DFT results

At the HSE06 (relaxed in HSE06) level, the fluorine-on-oxygen substitutional defect in InGaZnO4 (amorphous, 3 K/ps cooling) (O position, pre-defect bond distances (Å): 1.96 (Zn), 2.02 (Ga), 2.19 (In), 2.26 (In)) (remark: a learned potential made the glass; not checked against measurements; one site in one model) shows a reaction energy for filling the oxygen vacancy with ½F2 (charge state 0 → +1, Fermi level at the CBM, negative if favorable) of -4.67 eV. At the r2SCAN on r2SCAN+rVV10 geometries level, a surface O atom (bonded to Si, and to C of the adsorbate; 2.3 Å below the adsorbate-free surface's top heavy atom) beside reacted CO2 (inserted into a surface Si-O bond) on a-SiO2 with OH coverage of 4.1 nm⁻² (at a coverage of 0.69/nm²) (remark: one small patch, and a learned potential made the glass; the surface is metastable, as it has a lower form; other products may be lower) shows a Bader charge on O in the ground state of -1.38 e and a Bader charge of O with the core hole (hole charge included) of -0.78 e.